Computed values

r2SCAN gives hexagonal barium vanadium trisulfide (space group No. 194) (on the lattice of BaZrS3) a magnetic moment of 0.20 μB/atom.

PBE predicts that ScTaO4 (space group P-4m2) has a hole mass (harmonic mean over directions) of 1.305 m_e.

BLYP predicts that hexagonal Co1 Fe1 (space group No. 187) has a resistivity times mean free path, ρλ (in the basal plane) of 4.221 10⁻¹⁶ Ω m² and a resistivity times mean free path, ρλ (along c) of 4.232 10⁻¹⁶ Ω m².

PBE+U predicts that orthorhombic Ca1 Mn2 O6 Tb1 (space group No. 31) has a volume of 11.2 Å³/atom.